Simulation summary

formula, space group, functional, bulk modulus [GPa]
La3BiSe3, C2/m, SevenNet-l3i5+D3(BJ) (machine-learned potential), 32